Simulation summary

Task: estimate the r2SCAN with HSE06 band edges result for the ZrSi₂/Ga₂AsP(110) interface (remark: this method failed a lab check: a barrier's change between two contacts on one III–V crystal; this method failed a lab check: a barrier's change between two nitrides or other such compounds on Si or Ge).
Answer: electron barrier 1.05 eV and hole barrier 0.75 eV

Q: What does r2SCAN give for amorphous Tb2O3 on monolayer WS2 (remark: a learned potential made the glass; this method failed its lab check)?
A: The insulator density is 7.695 g/cm³ and the insulator's optical permittivity is 3.812.

Task: estimate the r2SCAN+rVV10 result for PrMg₂(111) [Fd3̄m]/HfO₂(111) [Fm3̄m].
Answer: shortest distance across 2.16 Å and interface dipole -0.17 eV

Task: estimate the HSE06 result for CuInTe₂(110) [I4̄2d] covered by ZnTe(110) [F4̄3m].
Answer: valence offset (film less substrate) -0.42 eV

Task: estimate the r2SCAN with HSE06's opening result for amorphous SiO₂/largely crystalline HfO₂ with a mixed oxide layer of 50% Mg and 50% Sc at 10.9×10¹⁴ cations/cm² (remark: a learned potential made the glass; this method failed its lab check).
Answer: theoretical slab gap 5.029 eV

Task: estimate the r2SCAN+rVV10 result for P-6m2 GaSe(0001) on P63/mmc WS2(0001).
Answer: work of separation 0.26 J/m², shortest distance across 3.50 Å and interface dipole -0.05 eV

Task: estimate the r2SCAN+rVV10 with HSE06 band edges result for InSb(110) [F4̄3m] covered by CsPbF₃(110) [Pm3̄m].
Answer: valence offset (film less substrate) -1.94 eV

Q: What does r2SCAN with HSE06 band edges give for a crystalline TaVN₂/a-Al₂O₃ stack, with 2 O/nm² at the interface (remark: a learned potential made the glass; doubtful)?
A: The hole barrier is 4.18 eV.